When gaseous GaCl(NH2) (name: amidochlorogallium) is calculated with ωB97M-V//ωB97X-D3(BJ) (remark: not checked against measurements), the vertical ionization energy is 8.74 eV, the adiabatic ionization energy is 7.42 eV, the vertical electron affinity is 1.70 eV, the adiabatic electron affinity is 2.33 eV and the anion vertical detachment energy is 2.89 eV. When gaseous GeCl2I (name: dichloroiodogermyl radical) is calculated with B2GP-PLYP-D3(BJ)//ωB97X-D3(BJ) (remark: not checked against measurements), the vertical ionization energy is 8.98 eV, the adiabatic ionization energy is 8.09 eV and the adiabatic electron affinity is 3.77 eV.